At the r2SCAN ΔSCF on r2SCAN+rVV10 geometries level, a C atom (bonded to H, N and 2 C; C-N 1.47 Å, C-C 1.54 Å) of intact adsorbed SiH3(NiPr2) on hydroxylated monoclinic ZrO$_{2}$ ($\bar{1}$11) facet with 4.5 μ-OH groups per nm² (θ = 0.75 nm⁻²) (remark: its lab check passed, but had no case like this; a bond of the surface opens) shows a binding energy E$_{b}$ of the carbon 1s level with respect to the vacuum level of the surface without adsorbates (calibrated to one measured line) of 290.03 eV.

At the r2SCAN ΔSCF on r2SCAN+rVV10 geometries level, a C atom (bonded to 3 H and N; C-N 1.45 Å; one of 9 alike) of intact adsorbed Ta(NMe2)5 on monoclinic HfO$_{2}$ ($\bar{1}$11) surface after fluorination (18.3 × 10¹⁴ F atoms/cm²) (θ = 0.76 nm⁻²) (remark: its lab check passed, but had no case like this; the surface is metastable, as it has a lower form; a bond of the surface opens) shows a binding energy E$_{b}$ of the carbon 1s level with respect to the vacuum level of the surface without adsorbates (calibrated to one measured line) of 293.56 eV.

According to HSE06 ΔSCF on r2SCAN+rVV10 geometries, a C atom (in CH3; bonded to 3 H, and to P of the surface) of reacted InMe3 (split into C2H6In (on In and P) and CH3 (on P)) on clean InP(110) surface (θ = 0.68 nm⁻²) (remark: its lab check passed, but had no case like this; other products may be lower) has a binding energy E$_{b}$ of the carbon 1s level with respect to the vacuum level of the surface without adsorbates (calibrated to one measured line) of 289.56 eV.

According to PBEsol ΔSCF on r2SCAN+rVV10 geometries, a C atom (in CH3In; bonded to 3 H and In) of reacted InMe3 (split into CH3In (on Ta) and 2 × CH3 (on Ta)) on bare Ta(110) (coverage 0.81 per nm²) (remark: its lab check passed, but had no case like this; other products may be lower; a charge-transfer final state, so the main line may lie higher) has a C 1s BE (vs. E$_{F}$, one-point calibration to experiment) of 283.76 eV.

According to PBEsol ΔSCF on r2SCAN+rVV10 geometries, a C atom (bonded to 2 H, N and C) of intact adsorbed (3-dimethylaminopropyl)dimethylindium on InGaZnO$_{4}$ (amorphous, 6.9 surface OH per nm²) (θ = 0.86 nm⁻²) (remark: its lab check passed, but had no case like this; one small patch, and a learned potential made the glass; the surface is metastable, as it has a lower form; partly dissociated, with a bond stretched by over 18%; a bond of the surface opens) has a binding energy E$_{b}$ of the carbon 1s level with respect to the vacuum level of the surface without adsorbates (calibrated to one measured line) of 290.29 eV.

According to PBEsol ΔSCF on r2SCAN+rVV10 geometries, a C atom (in C3H9Si; bonded to 3 H and Si; one of 3 alike) of reacted SiHMe3 (split into C3H9Si (on O) and H (on Ga)) on adsorbate-free β-Ga$_{2}$O$_{3}$(010) (θ = 0.73 nm⁻²) (remark: its lab check passed, but had no case like this; the surface is metastable, as it has a lower form; other products may be lower) has a binding energy E$_{b}$ of the carbon 1s level with respect to the vacuum level of the surface without adsorbates (calibrated to one measured line) of 289.79 eV.

At the HSE06 ΔSCF on r2SCAN+rVV10 geometries level, a C atom (in C2H5Zn; bonded to 2 H, C and Zn, and to Si of the surface) of reacted ZnEt2 (split into C2H5Zn (on C and Si) and C2H5 (on Si)) on bare 4H-SiC(11-20) (coverage 0.93 per nm²) (remark: its lab check passed, but had no case like this; other products may be lower) shows a binding energy E$_{b}$ of the carbon 1s level with respect to the vacuum level of the surface without adsorbates (calibrated to one measured line) of 290.01 eV and a carbon 1s core-electron binding energy shift (ΔCEBE) from the same level in the substrate of 2.11 eV.

According to r2SCAN ΔSCF on r2SCAN+rVV10 geometries, a C atom (bonded to 2 H, C and I) of intact adsorbed EtI on clean Co(0001) (θ = 1.19 nm⁻²) (remark: its lab check passed, but had no case like this; at best metastable, as a reacted form is lower) has a C 1s BE (vs. E$_{F}$, one-point calibration to experiment) of 284.08 eV.

According to r2SCAN ΔSCF on r2SCAN+rVV10 geometries, a C atom (bonded to 3 H and C; C-C 1.47 Å) of intact adsorbed acetylacetone (enol) on partially F-terminated AlN(0001) (three F to every four top Al atoms) (θ = 1.00 nm⁻²) (remark: its lab check passed, but had no case like this; the slab has an unscreened polarization field; the slab's own field lowers the top's lines by roughly 0.55 eV against the substrate's; a bond of the surface opens) has a binding energy E$_{b}$ of the carbon 1s level with respect to the vacuum level of the surface without adsorbates (calibrated to one measured line) of 290.60 eV.

At the PBEsol ΔSCF on r2SCAN+rVV10 geometries level, a C atom (bonded to 2 H and 2 C) of intact adsorbed Si(nPr)(OMe)3 on Ru(0001), with a quarter layer of O in hcp hollows (2×2) (coverage 0.57 per nm²) (remark: its lab check passed, but had no case like this) shows a C 1s BE (vs. E$_{F}$, one-point calibration to experiment) of 284.56 eV.

According to PBEsol ΔSCF on r2SCAN+rVV10 geometries, a C atom (in C7H17HfN2O2; bonded to H and 2 O) of the adsorbed product of the step O-Hf(NEtMe)3* + HCOOH → O-Hf(NEtMe)2(O2CH)* + HNEtMe (earlier: Hf(NEtMe)4 binds at O-H and loses NEtMe as HNEtMe) on α-cristobalite SiO$_{2}$ (101) with silanol number α$_{OH}$ = 4.9 nm⁻² (single silanols) (θ = 0.61 nm⁻²) (remark: its lab check passed, but had no case like this; the product may have lower forms; less sure, as electrons probably drifted into a level that the hole pulls down) has a binding energy E$_{b}$ of the carbon 1s level with respect to the vacuum level of the surface without adsorbates (calibrated to one measured line) of 294.11 eV.

At the HSE06 ΔSCF on r2SCAN+rVV10 geometries level, a C atom (in C5H5; bonded to H and 2 C; one of 4 alike) of reacted MgCp2 (split into C5H5Mg (on N and Si) and C5H5 (on Si)) on adsorbate-free β-Si$_{3}$N$_{4}$(0001) (θ = 0.67 nm⁻²) (remark: its lab check passed, but had no case like this; the surface is metastable, as it has a lower form; other products may be lower) shows a binding energy E$_{b}$ of the carbon 1s level with respect to the vacuum level of the surface without adsorbates (calibrated to one measured line) of 289.64 eV.

According to r2SCAN ΔSCF on r2SCAN+rVV10 geometries, a C atom (in C11H19O2; bonded to 4 C; one of 2 alike) of reacted 2,2,6,6-tetramethyl-3,5-heptanedione (enol) (split into C11H19O2 (on Cu) and H (on O)) on bare Cu2O(111) (coverage 0.81 per nm²) (remark: its lab check passed, but had no case like this; another termination may be more stable; the surface is metastable, as it has a lower form; includes a rearrangement of the slab; other products may be lower) has a binding energy E$_{b}$ of the carbon 1s level with respect to the vacuum level of the surface without adsorbates (calibrated to one measured line) of 290.59 eV.

According to r2SCAN ΔSCF on r2SCAN+rVV10 geometries, a surface C atom (bonded to 3 C, and to Hf of the adsorbate; 0.1 Å above the adsorbate-free surface's top heavy atom) beside the adsorbed product of the step C-H* + Hf(NMe2)4 → C-Hf(NMe2)3* + HNMe2 on diamond(111)-H, every outermost C atom singly capped by H (θ = 1.14 nm⁻²) (remark: its lab check passed, but had no case like this; the product may have lower forms) has a binding energy E$_{b}$ of the carbon 1s level with respect to the vacuum level of the surface without adsorbates (calibrated to one measured line) of 286.91 eV, a carbon 1s core-electron binding energy shift (ΔCEBE) from the same level in the substrate of -1.29 eV, an initial-state contribution to the C 1s core-level shift relative to the substrate peak of -0.97 eV and a C 1s XPS shift due to final-state effects, measured from the substrate's own peak of -0.32 eV.

At the r2SCAN ΔSCF on r2SCAN+rVV10 geometries level, a C atom (in C4FeO4; bonded to O and Fe; C-O 1.15 Å, C-Fe 1.75 Å; one of 2 alike) of the adsorbed product of the step Fe(CO)5 → Fe(CO)4* + CO on hydroxylated α-Al2O3(0001), with 15.3 bridging OH per nm² (coverage 0.73 per nm²) (remark: its lab check passed, but had no case like this; the product may have lower forms; less sure, as electrons probably drifted into a level that the hole pulls down) shows a binding energy E$_{b}$ of the carbon 1s level with respect to the vacuum level of the surface without adsorbates (calibrated to one measured line) of 291.30 eV.

According to RPBE ΔSCF on r2SCAN+rVV10 geometries, a C atom (in C2H6NSi; bonded to 3 H and N; one of 2 alike) of reacted SiH3(NMe2) (split into C2H6NSi (on Mo) and 3 × H (on Mo)) on clean Mo(110) (θ = 0.89 nm⁻²) (remark: its lab check passed, but had no case like this; other products may be lower; the hole is probably overscreened in this small cell; a charge-transfer final state, so the main line may lie higher) has a C 1s BE (vs. E$_{F}$, one-point calibration to experiment) of 285.82 eV.

According to r2SCAN ΔSCF on r2SCAN+rVV10 geometries, a C atom (bonded to 3 H and N; one of 2 alike) of intact adsorbed SiH3(NMe2) on O-covered Ir(111) (0.25 ML, fcc sites, 2×2) (θ = 0.98 nm⁻²) (remark: its lab check passed, but had no case like this; at best metastable, as a reacted form is lower) has a C 1s BE (vs. E$_{F}$, one-point calibration to experiment) of 285.06 eV.

According to RPBE ΔSCF on r2SCAN+rVV10 geometries, a C atom (bonded to 3 C, and to W of the surface) of intact adsorbed (2,4-dimethylpentadienyl)(ethylcyclopentadienyl)ruthenium on clean W(110) (θ = 0.88 nm⁻²) (remark: its lab check passed, but had no case like this; partly dissociated, with a bond stretched by over 18%) has a C 1s BE (vs. E$_{F}$, one-point calibration to experiment) of 284.15 eV.

According to r2SCAN ΔSCF on r2SCAN+rVV10 geometries, a C atom (in C2H6N; bonded to 3 H and N; one of 2 alike) of the adsorbed product of the step Hf(NMe2)3* → Hf(NMe2)2* + NMe2* (earlier: Hf(NMe2)4 dissociates at its bond to NMe2) on unpassivated germanium (100) in the p(2×2) tilted-dimer structure (θ = 0.78 nm⁻²) (remark: its lab check passed, but had no case like this; the product may have lower forms) has a binding energy E$_{b}$ of the carbon 1s level with respect to the vacuum level of the surface without adsorbates (calibrated to one measured line) of 290.15 eV.

According to r2SCAN ΔSCF on r2SCAN+rVV10 geometries, a C atom (in C5HF6O2; bonded to H and 2 C) of reacted hexafluoroacetylacetone (enol) (split into C5HF6O2 (on Ti) and H (on O)) on clean rutile TiO$_{2}$(110) (θ = 0.87 nm⁻²) (remark: its lab check passed, but had no case like this; other products may be lower) has a binding energy E$_{b}$ of the carbon 1s level with respect to the vacuum level of the surface without adsorbates (calibrated to one measured line) of 290.46 eV.

At the PBEsol ΔSCF on r2SCAN+rVV10 geometries level, a C atom (in C2H5; bonded to 3 H and C) of the adsorbed product of the step ZnEt2 → ZnEt* + Et* on clean Cu(100) (θ = 0.99 nm⁻²) (remark: its lab check passed, but had no case like this; the product may have lower forms) shows a C 1s BE (vs. E$_{F}$, one-point calibration to experiment) of 284.20 eV.

At the r2SCAN ΔSCF on r2SCAN+rVV10 geometries level, a C atom (bonded to 3 H and C; one of 6 alike) of intact adsorbed SiH2(NHtBu)2 on bare C54-TiSi2(001) (coverage 0.64 per nm²) (remark: its lab check passed, but had no case like this; the thin slab distorts; the surface is metastable, as it has a lower form; at best metastable, as a reacted form is lower; the hole is probably overscreened in this small cell) shows a C 1s BE (vs. E$_{F}$, one-point calibration to experiment) of 285.45 eV.

According to PBEsol ΔSCF on r2SCAN+rVV10 geometries, a C atom (in C4CrO4; bonded to O and Cr) of reacted Cr(CO)6 (split into C4CrO4 (on Rh) and 2 × CO (on Rh)) on bare Rh(111) (coverage 1.01 per nm²) (remark: its lab check passed, but had no case like this; other products may be lower) has a C 1s BE (vs. E$_{F}$, one-point calibration to experiment) of 285.35 eV.

According to RPBE ΔSCF on r2SCAN+rVV10 geometries, a C atom (bonded to 3 H and N; C-N 1.45 Å; one of 4 alike) of intact adsorbed Sn(NMe2)4 on clean Al(111) (θ = 0.91 nm⁻²) (remark: its lab check passed, but had no case like this; partly dissociated, with a bond stretched by over 18%; at best metastable, as a reacted form is lower; the hole is probably overscreened in this small cell; a charge-transfer final state, so the main line may lie higher) has a C 1s BE (vs. E$_{F}$, one-point calibration to experiment) of 285.73 eV.

According to r2SCAN ΔSCF on r2SCAN+rVV10 geometries, a C atom (bonded to 2 H, O and C; one of 4 alike) of intact adsorbed Si(OEt)4 on clean GaAs(110) surface (θ = 0.74 nm⁻²) (remark: its lab check passed, but had no case like this; less sure, as electrons probably drifted into a level that the hole pulls down) has a binding energy E$_{b}$ of the carbon 1s level with respect to the vacuum level of the surface without adsorbates (calibrated to one measured line) of 291.69 eV.

At the r2SCAN ΔSCF on r2SCAN+rVV10 geometries level, a C atom (bonded to 3 H, and to Ti of the surface) of intact adsorbed CH3 on clean TiN(100) surface (θ = 0.86 nm⁻²) (remark: its lab check passed, but had no case like this; the hole is probably overscreened in this small cell) shows a C 1s BE (vs. E$_{F}$, one-point calibration to experiment) of 283.18 eV.

At the HSE06 ΔSCF on r2SCAN+rVV10 geometries level, a C atom (in C5H2F6O2; bonded to O and 2 C, and to Si of the surface) of reacted hexafluoroacetylacetone (enol) (inserted into a surface Si-Si bond) on F-terminated Si(100)-(2×1) (one F per dimer atom) (θ = 0.85 nm⁻²) (remark: its lab check passed, but had no case like this; other products may be lower) shows a binding energy E$_{b}$ of the carbon 1s level with respect to the vacuum level of the surface without adsorbates (calibrated to one measured line) of 292.99 eV.

According to HSE06 ΔSCF on r2SCAN+rVV10 geometries, a C atom (in C2H5; bonded to 3 H and C) of reacted ZnEt2 (split into C2H5Zn (on Ge and O) and C2H5 (on Si)) on (OH + H)/Si$_{0.5}$Ge$_{0.5}$(100) (Si–OH and Ge–H on each dimer, alternate sides of the row) (θ = 0.82 nm⁻²) (remark: its lab check passed, but had no case like this; one random arrangement of the alloy; other products may be lower) has a binding energy E$_{b}$ of the carbon 1s level with respect to the vacuum level of the surface without adsorbates (calibrated to one measured line) of 289.09 eV.

According to r2SCAN ΔSCF on r2SCAN+rVV10 geometries, a C atom (in C5H14NSi; bonded to 3 H and Si; one of 3 alike) of reacted SiMe3(NMe2) (split into C5H14NSi (on Ti) and H (on Ti)) on clean Ti(0001) (θ = 0.84 nm⁻²) (remark: its lab check passed, but had no case like this; other products may be lower; the hole is probably overscreened in this small cell; a charge-transfer final state, so the main line may lie higher) has a C 1s BE (vs. E$_{F}$, one-point calibration to experiment) of 285.29 eV.

At the LAK ΔSCF on r2SCAN geometries level, a C atom (bonded to 6 Ti at 2.02 to 2.15 Å; 3.0 Å from the defect's centre; 2.1 Å into the electrode from the electrode's other outer plane) at interstitial F (4.1 Å into the electrode from the electrode's outer plane) in a stack of monoclinic HfO2(001) between Ti3AlC(001) electrodes (remark: atoms' shifts narrowly missed their lab check; one small model of the interface; the stack's own moments are left out) shows a Fermi-level-referenced C 1s binding energy (calibrated with one measured line) of 282.06 eV and a ΔBE of C 1s (reference: mean line inside the electrode, defect absent) of 0.06 eV.